Simulation summary

When an O atom (bonded to 1 Ga and 2 Zn; 3.32 Å from the defect) at interstitial H (charge -1; as a hydroxyl; nearest metals Zn at 2.4 Å, Zn at 2.5 Å, Zn at 2.8 Å, In at 2.9 Å and Ga at 2.9 Å) in amorphous In-Ga-Zn-O (In:Ga:Zn = 1:3:2) is calculated with LAK on r2SCAN geometries (remark: such values missed their lab check; a learned potential made the glass; metals trap two of the electrons, and in HSE06 such forms are almost never as stable as charge +1), the NQCC C_Q for ¹⁷O is 3.39 MHz.
We ran HSE06 on r2SCAN geometries on an O atom (bonded to 3 In; 2.90 Å from the defect) at an O vacancy (charge +2; the missing O was bonded to 3 In; nearest metals In at 2.3 Å, In at 2.5 Å, In at 3.0 Å, In at 3.2 Å and In at 3.5 Å) in amorphous In-Ga-Zn-O (In:Ga:Zn = 10:1:1) (remark: such values missed their lab check; a learned potential made the glass; the sign means little, as η is near 1) and found that its NQCC C_Q for ¹⁷O is 4.99 MHz.
When an O atom (neighbours Zn at 1.86 Å (which has 3 O), Ga at 1.87 Å (4 O), Ga at 1.91 Å (4 O); 2.46 Å from the defect) at an O vacancy (charge 0; the missing O was bonded to 2 Ga and 2 Zn; nearest metals Ga at 1.4 Å, Zn at 1.6 Å, Zn at 2.3 Å, Ga at 2.4 Å and Zn at 3.5 Å) in amorphous-phase InGaZnO4 is calculated with r²SCAN (remark: such values missed their lab check; a learned potential made the glass), the NQCC C_Q for ¹⁷O is 5.01 MHz and the electric-field-gradient (EFG) asymmetry η is 0.10.
We ran LAK on r2SCAN geometries on an O atom (bonded to 1 In and 2 Ga at 1.80 to 2.14 Å) in amorphous In-Ga-Zn-O (In:Ga:Zn = 2:2:1) (pristine, quenched model 6) (remark: such values missed their lab check; a learned potential made the glass) and found that its NQCC C_Q for ¹⁷O is 4.83 MHz.